Calculations on Co2Al5 (P63/mmc) with rev-vdW-DF2 yield a shortest Al-Al distance of 2.615 Å, a shortest Al-Co distance of 2.336 Å and a shortest Co-Co distance of 2.935 Å.
Calculations on the Σ3 [1-10] asymmetric tilt grain boundary joining (55-1) and (117) grain faces in CsCl-type RhAl with DFT (r2SCAN) yield a shortest Al-Al distance of 2.70 Å, a shortest Al-Rh distance of 2.42 Å and a shortest Rh-Rh distance of 2.73 Å.
Calculations on theta-CuAl2 (I4/mcm) with rev-vdW-DF2 yield a shortest Al-Al distance of 2.707 Å, a shortest Al-Cu distance of 2.581 Å and a shortest Cu-Cu distance of 2.437 Å.
With DFT (r2SCAN), we obtain for the Σ5 (310)[001] symmetric tilt grain boundary in CsCl-type IrAl a shortest Al-Al distance of 2.60 Å, a shortest Al-Ir distance of 2.49 Å and a shortest Ir-Ir distance of 2.58 Å.
Calculations on the Σ5 (430)/(100)[001] asymmetric tilt grain boundary in fcc Al with DFT (r2SCAN) yield a shortest Al-Al distance of 2.55 Å.
Calculations on the Σ75 (7-51)[11-2] symmetric tilt grain boundary in CsCl-type RuAl with DFT (r2SCAN) yield a shortest Al-Al distance of 2.68 Å, a shortest Al-Ru distance of 2.34 Å and a shortest Ru-Ru distance of 2.39 Å.
Calculations on Mo5Al22 (Fdd2) with rev-vdW-DF2 yield a shortest Al-Al distance of 2.635 Å and a shortest Al-Mo distance of 2.628 Å.
Calculations on Pt5Al3 (Pbam) with rev-vdW-DF2 yield a shortest Al-Al distance of 3.051 Å, a shortest Al-Pt distance of 2.534 Å and a shortest Pt-Pt distance of 2.757 Å.